DFT results

Task: estimate the HSE06 result for RuCrMo2N4 (P3m1) (P3m1 site ordering, fraction of unlike pairs = 4%).
Answer: calculated band gap 0.00 eV

Q: What does EV93 give for FeGaZn3O6 (R3m) (same cell size and shape as Zn3InFeO6)?
A: The calculated band gap is 0.00 eV.

Q: What does GAM give for SnCrSrCdO6 (F-43m)?
A: The calculated band gap is 0.00 eV.

Q: What does HSE06 give for Nb3Si5C8 (P3m1) (at a pressure of 4 GPa)?
A: The calculated band gap is 0.00 eV.

Q: What does HSE06 give for AlLiSiS4 (I-4)?
A: The calculated band gap is 4.56 eV.

Task: estimate the r2SCAN result for BaGa2HfO6 (R-3).
Answer: calculated band gap 4.06 eV

Q: What does LDA give for wurtzite CdO (uniaxial strain ε = +1% along [11-20])?
A: The calculated band gap is 0.00 eV.
Measurements on unstrained CdO (Fm-3m) find an optical gap of 2.3 eV (direct).

Q: What does HSE06 give for CuBSSe (Cc) (-0.8% equibiaxial strain in (100))?
A: The calculated band gap is 2.39 eV.

Q: What does PBEsol give for Zn3MgS2Se2 (R3m)?
A: The calculated band gap is 1.41 eV.

Q: What does GW (G₀W₀@r2SCAN) give for CaCsI3 (Cmcm)?
A: The calculated band gap is 6.12 eV.

Q: What does LDA give for Rb2TeO2F4 (I4/m)?
A: The calculated band gap is 3.24 eV.

Task: estimate the HSE06 result for InAgSeTe (R3m) (+1.2% equibiaxial strain in (0001)).
Answer: calculated band gap 0.00 eV

Q: What does GW (G₀W₀@r2SCAN) give for C2H18ZnN2O12S2 (P-1) (at a pressure of 1 GPa)?
A: The calculated band gap is 8.54 eV.

Q: What does HSE12s give for MoWNbTa (F-43m)?
A: The calculated band gap is 0.00 eV.

Q: What does HSE12 give for AuAgMo16 (C2/m) (uniaxial strain ε = +1.6% along [100])?
A: The calculated band gap is 0.00 eV.

Task: estimate the HSE12s result for BaSn (P63/mmc).
Answer: calculated band gap 0.00 eV